DFT results

Formula  Symmetry  Case  Functional  Cell parameter a [Å]  Unit-cell parameter b [Å]  c-axis lattice parameter [Å]  Crystallographic density Dx [g cm⁻³]  ⟨dNN⟩ [Å]  Shortest Sc–neighbor distance in the first coordination shell [Å]
thortveitite-type Sc2Ge2O7  C2/m  -3% biaxial strain in the (100) plane  DFT (r2SCAN)  6.721  8.440  4.773  4.341  1.796  2.079